First-principles data

An In atom (neighbours O at 2.05, 2.16, 2.16, 2.18 and 2.39 Å; nearest metal Zn at 3.05 Å; 2.12 Å from the defect) at an O vacancy (charge +1; the missing O was bonded to 2 In and 1 Ga; nearest metals In at 1.7 Å, In at 2.1 Å, Ga at 2.1 Å, Ga at 3.2 Å and Zn at 3.4 Å) in amorphous In-Ga-Zn oxide (In:Ga:Zn = 2:1:2) was studied in DFT-r2SCAN (remark: a learned potential made the glass; it may ionize in a larger cell; this form is never the stable one in HSE06), where its net s spin on the atom (in its PAW sphere) equals 0.027 electrons, its net p spin on the atom (in its PAW sphere) equals 0.028 electrons and its net d spin on the atom (in its PAW sphere) equals 0.012 electrons.